First-principles data

Task: estimate the r2SCAN+D4 result for a neutral Ga-on-Sb antisite (site 5 of 5) in Ga2Al5As2Sb5 in R3m (42-atom cell, from the pure elements) (remark: doubtful: it includes the strain energy of another functional's geometry).
Answer: ΔE_f 1.7 eV

Q: What does MACE-MPA-0 (machine-learned potential) give for the point defect V_Lu^0 (site 2 of 2) in YLu2ScO6 in R3 (30-atom cell, μ_i = μ_i(pure element))?
A: The ΔE_f is 12.5 eV.

Q: What does r2SCAN+SOC give for the point defect V_Au^0 (site 3 of 3) in ordered LaAu2In0.5Ga1.5 in P-4m2 (30-atom cell, μ_i = μ_i(pure element)) (remark: doubtful: it includes the strain energy of another functional's geometry)?
A: The ΔE_f is 1.7 eV.

Q: What does GGA-PBEsol give for the point defect V_Te^0 (8-fold site) in CsMnTe2 in P-1 (32-atom cell, μ_i = μ_i(pure element))?
A: The ΔE_f is 1.3 eV.